TiTc(110) surface (Pm-3m); r²SCAN; E<sub>ads</sub>(F) from r2SCAN -2.312 eV